{"formula": "low-density amorphous InGaZnO₄ (4.75 g/cm³)", "case": "O atom (bonded to 3 In; 3.45 Å from the defect) at interstitial H (charge -1; as H on metal; nearest metals Ga at 1.6 Å, In at 2.2 Å, Zn at 3.5 Å, Zn at 3.8 Å and In at 4.0 Å)", "xc": "HSE06 on r2SCAN geometries", "remark": "such values missed their lab check; a learned potential made the glass; usually not the lowest form at this charge", "¹⁷O quadrupolar coupling constant C_Q [MHz]": 3.83}